{"formula": "C2H6Hg", "sg": "P21/c, no. 14", "case": "under 0.5 GPa", "xc": "Hartree-Fock", "theoretical band gap [eV]": 11.27}
{"formula": "Cu2HgSiTe4", "sg": "Pmn21, no. 31", "xc": "HSE06", "theoretical band gap [eV]": 0.95}
{"formula": "B19 WIr", "sg": "Pmma", "case": "+2.25% shear strain between [001] and [100]", "xc": "HISS", "theoretical band gap [eV]": 0.00}
{"formula": "Ni6ZnGe", "sg": "P-6m2, no. 187", "xc": "PBEsol", "theoretical band gap [eV]": 0.00}
{"formula": "NbW3Se5Te3", "sg": "P3m1", "xc": "HSE06", "theoretical band gap [eV]": 0.00}
{"formula": "Sc3Ni2Al", "sg": "P4/mmm, no. 123", "xc": "PBEsol", "theoretical band gap [eV]": 0.00}
{"formula": "MnB4 (manganese tetraboride)", "sg": "Immm, no. 71", "case": "+1.5% [001]/[100] shear strain", "xc": "r2SCAN", "theoretical band gap [eV]": 0.00}
{"formula": "WSBr4 (tungsten sulfide tetrabromide)", "sg": "P-1, no. 2", "case": "under 1 GPa", "xc": "DD-r²SCANH", "theoretical band gap [eV]": 2.53}